Calculated properties

GaN(0001), with three Cl for every four top Ga atoms, etch step *GaCl2 + *N + HF(g) + HF(g) → *GaCl2-F + *N-H + HF(g), where F is shared with Ga and Ga (HF splitting its H-F bond over GaCl2 and N, with a second HF as the proton's relay), 1.05 nm² cell; rev-vdW-DF2//r2SCAN+rVV10 (remark: not checked against measurements; a better way to the gas may need less; other bonds change too; the polar slab has an unscreened field; the product isn't quite the equation's); desorption energy of the gaseous reaction product 0.09 eV
activated complex in the gas-phase protolytic reaction AlH(CH$_{3}$)$_{2}$ + (CH$_{3}$)$_{3}$CNH$_{2}$ → Al((CH$_{3}$)$_{3}$CNH)(CH$_{3}$)$_{2}$ + H$_{2}$, singlet-state reaction; ωB97X-D3(BJ); forming H–H bond length 1.00 angstrom; Mayer bond order (MBO) of the H–H bond being formed 0.49
an Al vacancy near the interface of pseudomorphic Al0.25Ga0.75N on GaN(0001), 1.6 Å into the Al0.25Ga0.75N from interface 1, the Ga face, (0001), of GaN against Al0.25Ga0.75N, at a site bonded to 4 N; TASK (remark: one site in one model; the defect moves or rebonds away from this site; the same calculation in HSE06 missed its lab check); effective correlation energy U (negative for negative-U behavior), charge state +3 1.17 eV
cubic BAs [F-43m], Fe on B's site, in its lowest form at each charge; DD-r2SCAN (remark: the spin is unsure; not checked against measurements); relaxation volume in charge state 0 15.5 Å^3; formation energy sensitivity to equibiaxial tensile strain in the (001) plane for the defect with charge 0, ∂E$_{form}$/∂ε -216 meV/%; strain coefficient of the formation energy for uniaxial stress along [110], tension positive, charge state q = 0 -106 meV/%
cuprite Cu$_{2}$O, (V$_{\mathrm{Cu}}$–Mg$_{\mathrm{Cu}}$) defect complex, lowest formation energy configuration for each q; DFT-HSE06 (remark: not checked against measurements); ΔE^f (q = 0, hydrostatic, ΔV/V$_{0}$ = -1.5%) -209 meV; ΔE^f (q = 0, hydrostatic, ΔV/V$_{0}$ = +1.5%) 185 meV; ΔE$_{f}$ at -2% biaxial strain in the (001) plane, lowest-energy defect orientation, q = 0 -215 meV; ΔE$_{f}$ at +2% biaxial strain in the (001) plane, lowest-energy defect orientation, q = 0 19 meV; change in defect formation energy at -1% strain under uniaxial stress along [110] for charge state 0, most favorable orientation -68 meV; change in defect formation energy at +1% strain under uniaxial stress along [110] for charge state 0, most favorable orientation 4 meV
HfZrO$_{4}$ [Pc], (Y$_{\mathrm{Hf}}$–W$_{\mathrm{Hf}}$) defect complex, polar orthorhombic phase, Hf and Zr in alternate (001) planes, charge -1, spin 1, about C1 symmetry, nucleus: O with 1 W at 2.06 Å, 2 Zr at 2.11 to 2.22 Å and 1 Y at 2.35 Å, 2.06 Å from the atom with the most spin; DFT-HSE06; Fermi contact hyperfine coupling a$_{iso}$ of ¹⁷O 0.91 MHz; ¹⁷O anisotropic HFCC A$_{aniso}$ (A∥ = A$_{iso}$ + 2A_aniso) 2.73 MHz; ¹⁷O C$_{Q}$ -2.65 MHz; η 0.10; atomic spin population (Voronoi partitioning) 0.063 electrons; p contribution to the site's PAW-sphere spin magnetisation 0.017 electrons
bare Mo(110), surface Mo atom (bonded to 10 Mo, and to F and Si of the adsorbate; level with the adsorbate-free surface's top heavy atom) beside intact adsorbed SiF2, coverage 0.89 per nm²; PBEsol ΔSCF on r2SCAN+rVV10 geometries (remark: its lab check passed, but had no case like this); Mo 3d5/2 BE (vs. E$_{F}$, one-point calibration to experiment) 227.79 eV; Mo 3d5/2 CLS relative to the substrate component -0.11 eV
ZB InP, (V$_{\mathrm{P}}$–C$_{\mathrm{P}}$) defect complex, charge +2, Cs symmetry, local vibrational mode: the 2nd highest of 3; PBEsol at r2SCAN's lattice; harmonic frequency calculated in the 64-atom host supercell with one k-point 533 cm^-1
gaseous W(NO), name: nitrosyltungsten; binary-encounter-Bethe (BEB) theory on Hartree-Fock orbitals with an ωB97M-V threshold (remark: not checked against measurements; a ground state's spin is unsure; spin-contaminated); total electron impact ionisation cross-section at 8 eV 0.00464 Å²; total electron impact ionisation cross-section at 10 eV 0.524 Å²; total electron impact ionisation cross-section at 12 eV 1.53 Å²; total electron impact ionisation cross-section at 15 eV 2.86 Å²
the reaction CH3N(CH3)CH2CHNCH2* → CH3N(CH3)CH2CHNCH* + H* on Al-terminated NiAl(100); RPBE//rev-vdW-DF2; energy barrier for the surface reaction from the adsorbed initial state 0.48 eV
amorphous Si3N4 with 4.3 F and 4.3 NH per nm², surface N atom (bonded to H, N and Si; 2.6 Å below the adsorbate-free surface's top heavy atom) beside adsorbed atomic O, coverage 0.86 per nm²; r2SCAN on r2SCAN+rVV10 geometries (remark: one small patch, and a learned potential made the glass; the surface is metastable, as it has a lower form; a bond of the surface opens); net Bader charge of the nitrogen atom in the ground state -1.23 e; Bader charge on N in the core-hole state, including the charge of the hole -1.12 e
wurtzite AlN, (Ti$_{\mathrm{Al}}$–O$_{\mathrm{N}}$) defect complex, charge 0, spin 1, about Cs symmetry, nucleus: Al with 4 N at 1.85 to 1.92 Å, 2.98 Å from the atom with the most spin, mean of 2 alike; DD-PBE0 on HSE06 geometries (remark: the isotropic part lacks core polarization); isotropic ²⁷Al HFCC 6.78 MHz; axial part b of the aluminum-27 hyperfine interaction (A∥ = A$_{iso}$ + 2b) 0.44 MHz